First-principles data

When a rhenium substitutional on gallium in gallium mononitride (GaN) (charge +3, spin 1/2, about Cs symmetry, nucleus: Ga with 4 N at 1.92 to 2.08 Å, 3.28 Å from the atom with the most spin, mean of 2 alike) is calculated with PBEsol on HSE06 geometries, the ⁶⁹Ga nuclear quadrupole coupling eQV_zz/h is 39.6 MHz and the N↑ − N↓ in the atom's Voronoi cell is 0.013 electrons.